Task: estimate the PBEsol ΔSCF on r²SCAN+rVV10 geometries result for a surface Pt atom (bonded to 9 Pt, and to Mo of the adsorbate; 0.1 Å above the adsorbate-free surface's top heavy atom) beside the adsorbed product of the step MoO2Cl2 → MoO2Cl* + Cl* on adsorbate-free Pt(111) (adsorption density 0.94 nm⁻²) (remark: its lab check passed, but had no case like this; the program warned about the relaxation's electronic state; the product may have lower forms).
Answer: Fermi-referenced Pt 4f7/2 XPS binding energy calibrated to a single measured peak 71.46 eV and Pt 4f7/2 binding energy shift relative to the substrate peak 0.40 eV

Task: estimate the LAK with a full core hole on r²SCAN geometries result for a hydroxyl's O at interstitial H (charge +1) in amorphous InGaZnO4 of low density (5.24 g/cm³) (remark: such values missed their lab check; a learned potential made the glass; some sites aren't minima in HSE06; some sites include a lasting rearrangement of the glass).
Answer: site-averaged oxygen K-edge X-ray absorption centroid shift (16 sites, each referenced to the same atom without the defect) 0.80 eV, shift of the intensity-weighted mean energy of the oxygen K-edge absorption from the same atom's defect-free value, minimum over 16 sites 0.48 eV, O K-edge XANES centroid shift vs. the same atom without the defect (max of 16 sites) 1.10 eV, 1σ(ΔE_centroid) for O K-edge absorption over 16 sites 0.20 eV, 3-site average of the K-edge NEXAFS centroid shift for O bonded to 1 Ga and 1 Zn, with respect to the same atom in the defect-free cell 0.79 eV and 3-site average of the K-edge NEXAFS centroid shift for O bonded to 2 In and 1 Zn, with respect to the same atom in the defect-free cell 0.74 eV

Q: What does optB88-vdW on rev-vdW-DF2 geometries give for an ordered monolayer of the thiol C12H10S (R-SH → RS* + H*, R = biphenyl-4-yl, H* on a surface anion) on adsorbate-free monoclinic HfO₂(-111) surface (remark: not checked against measurements; a small difference, which magnifies errors; at one density or more, protons moved, so the layer isn't quite the equation's product)?
A: The differential reaction energy per molecule from 2.29 to 4.58 molecules/nm² (negative = favorable) is -1.2 eV.

Task: estimate the scalar-relativistic r²SCAN result for a homonuclear pair of neutral niobium atoms in isolation (lowest-energy electronic solution found, head-on encounter, energy as ECM) (remark: not checked against measurements).
Answer: distance of closest approach at 1 eV 1.658 Å, distance of closest approach at 3 eV 1.609 Å, distance of closest approach at 10 eV 1.494 Å, distance of closest approach at 30 eV 1.336 Å, distance of closest approach at 100 eV 1.117 Å and distance of closest approach at 300 eV 0.903 Å

Task: estimate the HSE06 on r²SCAN geometries result for an In atom (bonded to 6 O; 2.23 Å from the defect) at an O vacancy (charge 0; the missing O was bonded to 1 In and 2 Ga; nearest metals Ga at 1.3 Å, Ga at 1.6 Å, In at 2.2 Å, In at 3.4 Å and Ga at 3.4 Å) in amorphous In-Ga-Zn-O (In:Ga:Zn = 1:4:1) (remark: such values missed their lab check, which had only other elements; a learned potential made the glass).
Answer: ¹¹⁵In NQCC (C_Q) 196 MHz

Task: estimate the RPBE-D3//r²SCAN+rVV10 result for N₂O(ads) on bare β-phase Ga₂O₃(010) (molecularly adsorbed at 0.73 per nm²) (remark: the surface is metastable, as it has a lower form).
Answer: adsorbate binding energy Eb (more negative = stronger binding) -0.40 eV

Q: What does harmonic transition-state theory on RPBE//rev-vdW-DF2 give for the reaction Pt(CH₃)₂(CO)₂* → Pt(CH₃)(CO)₂* + CH₃* on Si-terminated PtSi(011) (axes b < a < c) (remark: it probably has a faster way to split)?
A: The 200 °C forward rate constant, log10(k/s⁻¹) is 7.5, the 300 °C forward rate constant, log10(k/s⁻¹) is 8.3, the 400 °C forward rate constant, log10(k/s⁻¹) is 8.8, the log10 of the site-normalized backward rate constant in s⁻¹ at unit coverages, 300 °C is -5.8 and the log10 of the reactive sticking coefficient at 300 °C is -8.2.

Task: estimate the r²SCAN result for a pair made of Si on the Al site and a N vacancy in wurtzite aluminum nitride (P6₃mc, no. 186) (most stable geometry for each charge state) (remark: not checked against measurements).
Answer: relaxation volume in charge state -1 with the Fermi level at the valence band maximum -1.0 Å³, relaxation volume ΔV_rel of the -1 charge state, Fermi energy at the conduction band edge -7.7 Å³, strain derivative of the defect formation energy, dE_f/dε, for biaxial tension in the (001) plane, q = -1, EF at the VBM 67 meV/%, lowest slope of formation energy vs. tensile strain among defect orientations, uniaxial stress along [100], charge -1, Fermi level at the valence band maximum -18 meV/% and strain coefficient of the formation energy (tension positive) for uniaxial loading along [100] with free lateral relaxation, most positive over orientations, charge -1, Fermi level at EV 45 meV/%

Q: What does DD-r²SCAN give for Te on the O site in monoclinic zirconia (P2₁/c, no. 14) (most stable geometry for each charge state) (remark: the supercell may bias an open shell's anisotropy; not checked against measurements)?
A: The strain derivative of the defect formation energy, dE_f/dε, for biaxial tension in the (001) plane, q = -1, EF at the VBM is -480 meV/% and the slope of defect formation energy vs. tensile strain, uniaxial stress along [100], charge -1, Fermi level at the valence band edge is -112 meV/%.

Task: estimate the r²SCAN+rVV10 result for AlMe3 adsorbed on 4H-SiC(0001), with one H on each top Si atom (molecularly adsorbed at 1.02 per nm²).
Answer: shortest adsorbate-surface Al(ads)···H(surf) contact (non-bonded) 2.40 Å

Task: estimate the B2GP-PLYP-D3(BJ)//ωB97X-D3(BJ) result for the polar dissociation of an isolated MnH(CO)₄ molecule to Mn(CO)₄⁺ and H⁻ by electron impact (remark: not checked against measurements; a ground state's spin is unsure).
Answer: minimum energy thermochemically required for the reaction at 0 K 10.25 eV

Q: What does DD-PBE0 on HSE06 geometries give for Al on the Ti site in anatase (titanium dioxide) (charge +1, spin 1, about Cs symmetry, nucleus: Ti with 6 O at 1.85 to 2.28 Å, 2.06 Å from the atom with the most spin) (remark: a lower, rearranged state exists)?
A: The isotropic part of the ⁴⁷Ti hyperfine tensor is 2.71 MHz, the A_dip(⁴⁷Ti) (A∥ = A_iso + 2A_dip) is -0.09 MHz, the e²qQ/h of ⁴⁷Ti is 36.1 MHz and the net unpaired spin inside the atomic Voronoi polyhedron is -0.038 electrons.

Q: What does r²SCAN+rVV10 give for 3-atom Mo nucleus on an Al(111) substrate (lowest-energy structure lying parallel to the surface)?
A: The minimum intra-cluster Mo-Mo bond length is 2.37 Å, the shortest interatomic distance to Al in the surface is 2.56 Å, the Hirshfeld net spin population N↑ − N↓ of the cluster is 1.3 μB and the cluster/support interaction energy with the isolated cluster kept at its adsorbed geometry (positive for attraction) is 7.94 eV.

Task: estimate the transition-state theory on ωB97M(2)//PBE0-D3(BJ) result for the gas-phase reaction PH2(hmds) → PH + SiMe3(NHSiMe3) (hmds: bis(trimethylsilyl)amido) (remark: not checked against measurements; the products need a change of spin).
Answer: log10 of the HPL rate constant k∞ in s⁻¹ at 200 °C -11.9, log10 of the HPL rate constant k∞ in s⁻¹ at 300 °C -7.5 and log10 of the HPL rate constant k∞ in s⁻¹ at 400 °C -4.3

Q: What does r²SCAN give for the N dopant at the O site of amorphous Ga-Zn-O with cation ratio Ga:Zn = 1:1 (original O-site coordination: 1 Ga + 3 Zn at 1.91, 1.98, 2.00 and 2.02 Å, respectively) (remark: a learned potential made the glass; not checked against measurements, and a related check on crystals missed; one site in one model)?
A: The E(+1/−1) - E_VBM is 0.64 eV.

Q: What does r²SCAN + Boltzmann transport with a constant mean free path give for Ca5Pt2 (C2/c) (r2SCAN structure, axes b < c < a) (remark: not checked against measurements)?
A: The relative resistivity change in a transverse magnetic field (orbital effect, averaged over three axes, B times mean free path of 100 T nm) is 3.7 %, the relative resistivity change in a transverse magnetic field (orbital effect, averaged over three axes, B times mean free path of 1000 T nm) is 81 %, the longitudinal orbital magnetoresistance Δρ/ρ at Bℓ = 100 T nm, averaged over three axes is 2.2 % and the longitudinal orbital magnetoresistance Δρ/ρ at Bℓ = 1000 T nm, averaged over three axes is 45 %.

Task: estimate the RPBE on r²SCAN+rVV10 geometries result for a shorted capacitor of monoclinic (P21/c) ZrO2 (001) between Ti-ended TiN(111) electrodes (8 cation planes thick, clamped to the polar phase's lattice, twofold axis a along the polar phase's long axis, rock-salt TiN strained to fit the film, abrupt single-domain model) (remark: not checked against measurements).
Answer: excess energy over the otherwise identical capacitor with a polar film -68 meV per formula unit and part of the energy relative to the polar capacitor that comes from the two interfaces and the field 0.03 J/m²

Task: estimate the harmonic transition-state theory on rev-vdW-DF2 result for the reaction cyclo[C(CH2CH3)CH(O)CHCHCHCH]* → PhEt* + O* on Ru(10-11) (PhEt: ethylbenzene) (remark: this method missed its lab check on barriers).
Answer: 200 °C forward rate constant, log10(k/s⁻¹) 8.2, 300 °C forward rate constant, log10(k/s⁻¹) 9.1, 400 °C forward rate constant, log10(k/s⁻¹) 9.7 and log10 of the site-normalized backward rate constant in s⁻¹ at unit coverages, 300 °C -2.6

Task: estimate the HSE06 on r²SCAN+rVV10 geometries result for Dy-doped anatase TiO₂ with 2 Dy substituting for Ti and 1 oxygen vacancy per 8 formula units (most favorable arrangement found, no external stress) (remark: the same calculation in r2SCAN+rVV10 missed its lab check; the anatase cell is probably only metastable; the anatase cell is partly reconstructed; these methods wrongly put other TiO2 phases below rutile).
Answer: relative energy (rutile = 0) -98.4 meV per formula unit

Q: What does PBEsol + Boltzmann transport with a constant relaxation time give for tetragonal InAu₂Lu₂ (P4/mbm, no. 127) (r2SCAN-optimized geometry) (remark: the same calculation in r2SCAN missed its lab check on Hall coefficients for a constant mean free path; so anisotropic that a polycrystal's value can lie far from the mean)?
A: The ordinary RH (B ∥ a, B → 0, 295 K) is 1.15 ×10⁻¹⁰ m³/C, the ordinary weak-field Hall coefficient at 295 K with the field along the c axis (negative for electron-like carriers) is -0.608 ×10⁻¹⁰ m³/C and the direction-averaged ordinary low-field Hall coefficient RH at 295 K (negative for electrons) is 0.565 ×10⁻¹⁰ m³/C.

Task: estimate the r²SCAN result for an In atom (bonded to 5 O; 2.74 Å from the defect) at interstitial H (charge -1; as a hydroxyl; nearest metals Ga at 2.3 Å, In at 2.7 Å, In at 2.7 Å, Zn at 3.1 Å and In at 3.2 Å) in amorphous In-Ga-Zn-O (In:Ga:Zn = 3:1:2) (remark: such values missed their lab check, which had only other elements; a learned potential made the glass; metals trap two of the electrons, and in HSE06 such forms are almost never as stable as charge +1; includes a lasting rearrangement of the glass).
Answer: ¹¹⁵In NQCC (C_Q) -192 MHz and asymmetry ηQ of the quadrupole coupling tensor 0.85

Task: estimate the PBE0-D3(BJ)/SMD//B3LYP-D4 with no outer waters result for the aqueous equilibrium [NbO(OH)4(H2O)]⁻ + C2H5NO2 ⇌ [NbO(C2H4NO2)(OH)3]⁻ + 2 H2O (ligand, in any protonation state: glycinate) (remark: not checked against measurements, and ωB97M-V/SMD's mean absolute error on binding constants is 8.1 log units).
Answer: decadic logarithm of Keq at 25 °C 6.2

Q: What does rev-vdW-DF2//r²SCAN+rVV10 give for the reaction O-H* + MoO2Br2 → O-MoOBr2(OH)* on Mo native oxide, modeled as a-MoO₃ with 4.1 OH/nm² (1.46 nm² surface unit cell) (remark: r2SCAN+rVV10 missed its lab check on barriers; from a constrained structure, not a true saddle; one patch of a glass that a learned potential made)?
A: The reaction barrier from the adsorbed state is 0.49 eV and the ETS − E(separated reactants) is -0.30 eV.

Q: What does RPBE//rev-vdW-DF2 give for the reaction SiH2Cl2* → SiHCl2* + H* on Cu(111)?
A: The ETS relative to the gas-phase reactant is 0.51 eV.

Task: estimate the ωB97M-V without VV10//ωB97X-D3(BJ) result for gaseous Ti(CH2SiMe3)Cl3 (name: trichloro(trimethylsilylmethyl)titanium) (remark: not checked against measurements).
Answer: rotationally averaged electronic polarisability in the static limit 23.0 Å³

Task: estimate the ωB97M-V//ωB97X-D3(BJ) result for the gas-phase dissociative electron attachment e⁻ + Mo(NtBu)2Br → Mo(NtBu)2⁻ + Br (remark: not checked against measurements).
Answer: minimum energy thermochemically required for the reaction at 0 K 2.68 eV

Task: estimate the harmonic transition-state theory on rev-vdW-DF2 result for the reaction SiHI2* → SiI2* + H* on Si-terminated TiSi(210) (axes b < c < a) (remark: this method missed its lab check on barriers; a bond is so stretched that an adsorbate may be little more than its pieces; the barrier may be far too high, as the path may not begin at the reactant's lowest pose).
Answer: 200 °C forward rate constant, log10(k/s⁻¹) 7.7, 300 °C forward rate constant, log10(k/s⁻¹) 8.7, 400 °C forward rate constant, log10(k/s⁻¹) 9.4 and log10 of the site-normalized backward rate constant in s⁻¹ at unit coverages, 300 °C 8.8

Q: What does HSE06 give for interstitial Cr in MgAl2O4 spinel (Fd-3m)?
A: The d_min(Cr–O), q = +4 is 1.80 Å, the d_min(Cr–O), q = +3 is 1.94 Å, the d_min(Cr–O), q = +2 is 1.92 Å, the d_min(Cr–O), q = +1 is 1.91 Å, the d_min(Cr–O), q = 0 is 1.93 Å and the d_min(Cr–O), q = -1 is 1.91 Å.

Task: estimate the HSE06 ΔSCF on r²SCAN+rVV10 geometries result for a C atom (bonded to H, C and N; one of 2 alike) of intact adsorbed 1,3-dimethylimidazol-2-ylidene on a-SiO₂ functionalized with OH at 4.1 groups/nm² (adsorption density 0.69 nm⁻²) (remark: its lab check passed, but had no case like this; one small patch, and a learned potential made the glass; the surface is metastable, as it has a lower form; at best metastable, as a reacted form is lower).
Answer: binding energy Eb of the carbon 1s level with respect to the vacuum level of the surface without adsorbates (calibrated to one measured line) 292.19 eV

Q: What does HSE06 + Boltzmann transport with a constant mean free path give for tetragonal Ni₂CaP₂ (I4/mmm, no. 139) (r2SCAN-optimized geometry) (remark: the same calculation in r2SCAN missed its lab check)?
A: The ordinary RH (B ∥ a, B → 0, 295 K) is -0.466 ×10⁻¹⁰ m³/C, the ordinary weak-field Hall coefficient at 295 K with the field along the c axis (negative for electron-like carriers) is -0.078 ×10⁻¹⁰ m³/C and the direction-averaged ordinary low-field Hall coefficient RH at 295 K (negative for electrons) is -0.337 ×10⁻¹⁰ m³/C.

Q: What does rev-vdW-DF2 give for Mo(CO) on O-precovered Mo(110) (8.0 O/nm²) (1.12 nm² surface supercell) (remark: the layer rearranges into a higher form than its reference, and a lower one may exist)?
A: The Bader net charge Q_ads is -0.48 e, the ΔWF on adsorption is -0.34 eV and the highest harmonic wavenumber of the adsorbate is 1235 1/cm.

Task: estimate the HSE06 ΔSCF on r²SCAN geometries result for a pair made of As at a substitutional site and Ga at a substitutional site in diamond cubic silicon (charge 0, atom: As with 3 Si at 2.40 Å and 1 Ga at 2.49 Å, part of the defect) (remark: such values missed their lab check; one k-point can split like atoms by about 0.3 eV).
Answer: As 3d core-level shift with respect to As_Si in the +1 charge state -0.70 eV